DFT results

formula & symmetry & system & theory & remark & ballistic conductance per width [G₀/nm] & ballistic conductance per cross-sectional area [×10¹⁵ S/m²] & ratio to the bulk's ballistic conductance per area & ratio to the bulk's conductivity (at the same constant relaxation time) \\
\hline
TiSi₂ & Cmcm, orthorhombic & free-standing 4.28 nm thick (010) film, 31 atomic layers, both faces Si-terminated and cut 1.99 Å above the next Ti layer, 300 K, current along [100] & PBEsol on rescaled r2SCAN geometries & not checked against measurements & 21.1 & 0.384 & 1.02 & 0.931 \\